Formula, System, Method, Remark, Result
fluorinated α-Al2O3 (0001) surface with an F coverage of 15.3 nm⁻², "reaction Al* + 3 F* + 3 C2H6(g) → Al vacancy + Al(C2H5)3(g) + 3 HF(g) at a top Al atom (originally bonded to 3 O and 3 F), periodic surface cell, 1.37 nm² in area", ωB97M-V//r2SCAN+rVV10, r2SCAN+rVV10 missed its lab check on which materials etch, overall reaction energy per atom removed 10.75 eV
gas-phase dissociative ionization e⁻ + GaHEt → GaEt⁺ + H + 2 e⁻, -, PBE0-D3(BJ)//ωB97X-D3(BJ), not checked against measurements, thermochemical threshold energy at 0 K 8.92 eV
an isolated pair of neutral Be and Pb atoms, "lowest electronic state found, head-on collision, by centre-of-mass energy", scalar-relativistic LDA, not checked against measurements, distance of closest approach (at 300 eV) 0.619 Å; distance of closest approach (at 1000 eV) 0.4059 Å; distance of closest approach (at 3000 eV) 0.2596 Å
"dried non-crystalline SiO2 with strained, surface-exposed Si and free OH at an areal density of 1.4 nm⁻²", "O atom (bonded to Ru, and to Si of the surface) of intact adsorbed RuO4, adsorption density 0.69 nm⁻²", r2SCAN on r2SCAN+rVV10 geometries, "one small patch, and a learned potential made the glass; the surface is metastable, as it has a lower form; less sure, as electrons probably drifted into a level that the hole pulls down", "Bader charge of O (with the core hole, counting its charge) -0.66 e; adsorbate's gain of Bader electrons with the core hole (which overstates the charge transfer) 0.42"
elementary step C2H2* + * → CHC* + H* on C54-TiSi2(111) with Si termination, -, r2SCAN+rVV10//rev-vdW-DF2, not checked against measurements, reaction energy (each species adsorbed separately) 0.71 eV
gas-phase reaction BiH2(NEt2) → BiH3 + EtN=CHMe, -, transition-state theory on r2SCAN-D4//PBE0-D3(BJ), not checked against measurements, log10 of the high-pressure rate constant in s⁻¹ (200 °C) -11.8; log10 of the high-pressure rate constant in s⁻¹ (300 °C) -7.4; log10 of the high-pressure rate constant in s⁻¹ (400 °C) -4.2
electron-attachment-induced dissociation of gaseous TaF5·THF into TaF4·THF and a free F⁻ ion, thf: tetrahydrofuran, r2SCAN-D4//ωB97X-D3(BJ), not checked against measurements, thermochemical threshold energy at 0 K 3.17 eV
m-HfO2, "N–Ta defect pair (N_O–Ta_Hf), charge 0, at a 4-fold site of O, C1 symmetry, atom: the defect's N, with 1 Ta, 3 Hf and 4 O as neighbours", RPBE at r2SCAN's lattice, -, "single-atom (Einstein) wavenumber (stiffest axis, with all other atoms held) 713 cm-1"